Computed values

PBEsol run on sigma-5 (210)[001] symmetric tilt grain boundary in fcc Ir with Mn impurity, one solute atom per 0.83 nm² (remark: the same calculation in r2SCAN missed its lab check) finished: segregation energy from a substitutional site in bulk Ir (negative if bound) (most stable site) = 0.23 eV